r²SCAN gives Ru<sub>2</sub>Sn<sub>3</sub> (P-4c2, tetragonal) an ε<sub>2</sub>^inter(0.5 eV) of 0.14, an ε<sub>2</sub>^inter(0.75 eV) of 0.40, an ε<sub>2</sub>^inter(1 eV) of 4.6, an ε<sub>2</sub>^inter(1.25 eV) of 23, an ε<sub>2</sub>^inter(1.5 eV) of 28 and an ε<sub>2</sub>^inter(2 eV) of 20. r²SCAN predicts that La<sub>2</sub>Pt<sub>4</sub>Al<sub>3</sub>Ge (P-4m2, tetragonal) has an ε<sub>2</sub>^inter(0.5 eV) of 67, an ε<sub>2</sub>^inter(0.75 eV) of 57, an ε<sub>2</sub>^inter(1 eV) of 35, an ε<sub>2</sub>^inter(1.25 eV) of 28, an ε<sub>2</sub>^inter(1.5 eV) of 19 and an ε<sub>2</sub>^inter(2 eV) of 12. r2SCAN+rVV10 gives ThGeTe (I4/mmm, tetragonal) an ε<sub>2</sub>^inter(0.5 eV) of 13, an ε<sub>2</sub>^inter(0.75 eV) of 2.9, an ε<sub>2</sub>^inter(1 eV) of 2.5, an ε<sub>2</sub>^inter(1.25 eV) of 3.6, an ε<sub>2</sub>^inter(1.5 eV) of 9.4 and an ε<sub>2</sub>^inter(2 eV) of 7.3. r²SCAN predicts that Lu<sub>3</sub>Ni<sub>8</sub>Al (P6<sub>3</sub>/mmc, hexagonal) has an ε<sub>2</sub>^inter(0.5 eV) of 95, an ε<sub>2</sub>^inter(0.75 eV) of 72, an ε<sub>2</sub>^inter(1 eV) of 48, an ε<sub>2</sub>^inter(1.25 eV) of 34, an ε<sub>2</sub>^inter(1.5 eV) of 29 and an ε<sub>2</sub>^inter(2 eV) of 21. r²SCAN predicts that Ca2CuTaO6 (P21/m) has an ε<sub>2</sub>^inter(0.5 eV) of 2.0, an ε<sub>2</sub>^inter(0.75 eV) of 4.0, an ε<sub>2</sub>^inter(1 eV) of 9.1, an ε<sub>2</sub>^inter(1.25 eV) of 7.5, an ε<sub>2</sub>^inter(1.5 eV) of 6.4 and an ε<sub>2</sub>^inter(2 eV) of 4.9. r²SCAN gives Ca<sub>2</sub>Pt<sub>3</sub>As (R-3m, rhombohedral) an ε<sub>2</sub>^inter(3 eV) of 9.0 and an ε<sub>2</sub>^inter(5 eV) of 4.9. r²SCAN predicts that Cr<sub>2</sub>MnFeN (P4/mmm, tetragonal) has an ε<sub>2</sub>^inter(3 eV) of 15 and an ε<sub>2</sub>^inter(5 eV) of 10. r2SCAN+rVV10 gives AuGeTe (P1, triclinic) an ε<sub>2</sub>^inter(3 eV) of 16 and an ε<sub>2</sub>^inter(5 eV) of 7.5. r²SCAN gives HfTi3N4 (Pm-3m) an ε<sub>2</sub>^inter(3 eV) of 1.6 and an ε<sub>2</sub>^inter(5 eV) of 6.4. r²SCAN gives Ra2PdO4 (I4/mmm) an ε<sub>2</sub>^inter(3 eV) of 2.3 and an ε<sub>2</sub>^inter(5 eV) of 1.6. r²SCAN predicts that WIr<sub>2</sub>Pt (Ama2, orthorhombic) has an ε<sub>2</sub>^inter(3 eV) of 34 and an ε<sub>2</sub>^inter(5 eV) of 12. r²SCAN gives LaNi<sub>2</sub>GeAs (P4/nmm, tetragonal) an ε<sub>2</sub>^inter(0.5 eV) of 44, an ε<sub>2</sub>^inter(0.75 eV) of 33, an ε<sub>2</sub>^inter(1 eV) of 22, an ε<sub>2</sub>^inter(1.25 eV) of 16, an ε<sub>2</sub>^inter(1.5 eV) of 14 and an ε<sub>2</sub>^inter(2 eV) of 13.